TM gives NbNi5 [F-43m] (at 1.5 GPa) a density of states within about 0.2 eV of the Fermi level of 0.735 states/eV per atom.
r2SCAN+rVV10 gives Fe2Pd3Ni3 [Pmmm] (-2% biaxial strain in the (001) plane) a density of states within about 0.2 eV of the Fermi level of 0.604 states/eV per atom, a spin polarisation near the Fermi level of -57.17 %, a largest spin moment on one atom of 3.400 μB, an orbital moment of the most magnetic element of 0.048 μB, an energy relative to the unstrained cell of 8.978 meV/atom and a mean in-plane stress, positive in tension of -5.862 GPa.